Simulation summary

[sX-LDA] monoclinic ordered Ba0.5Sr1.5MgAs2 in Cm: calculated E_gap = 1.3 eV
[PET-OMat-S (machine-learned potential)] SrCa2As2 in P-3m1, +2.4% biaxial strain in the (0001) plane: atomic volume = 32 A^3/atom
[DFT-PBEsol] monoclinic Sr4AsSbBr2 in P2/m: formation energy per atom = -1.6 eV/atom
[DFT-r2SCAN] trigonal InGa5N6 in P31m: calculated E_gap = 1.8 eV